Simulation summary

| Formula | Space group | Functional | Magnetic moment per atom [μ_B/atom] |
|---|---|---|---|
| Co8Mn3AlGa4 | Pm-3m | WC | 0.8 |
| F12 Fe1 Mn3 Pb2 | #5 | GGA-PBEsol | 1.1 |